First-principles data

Task: estimate the DFT-r2SCAN result for orthorhombic Y3IrO [Cmcm, #63].
Answer: CIE L* 71, a* value -2, b* value 8 and chroma C* 8

Q: What does DFT-r2SCAN give for orthorhombic CaY2Cu2AgIn3 [Amm2, #38]?
A: The atomic volume is 22.0 Å^3/atom.

Task: estimate the DFT-r2SCAN result for rhombohedral Au2In3Sn [R3m, #160].
Answer: reflectivity at 450 nm 76 %, reflectivity at 550 nm 77 %, reflectivity at 633 nm 73 % and reflectivity at 650 nm 72 %

Q: What does DFT-r2SCAN give for tetragonal Sc2RhGa [P4/mmm, #123]?
A: The electric field gradient (EFG) Vzz at gallium nuclei is -0.14 ×10²¹ V/m², the gallium electric field gradient (EFG) asymmetry parameter is 0.00, the abs(CQ) for Ga is 0.570 MHz and the highest NQR transition frequency for Ga is 0.285 MHz.